DFT results

[HLE17] C18H12P4 in P-1, at 1 GPa: calculated Eg = 0.89 eV
[RS-DDH] C13H12N2O2 in P-1, +2.4% biaxial strain in the (001) plane: calculated Eg = 5.42 eV